First-principles data

| Compound | Symmetry | System | Method | Result |
|---|---|---|---|---|
| strontium platinum germanide SrPtGe<sub>2</sub> | Immm | - | DFT (r2SCAN) | bulk modulus 90 GPa |
| titanium platinum carbide Ti<sub>3</sub>PtC | Imma | (0 3 1) face | DFT (r2SCAN) | E<sub>surf</sub> 2.57 J/m^2 |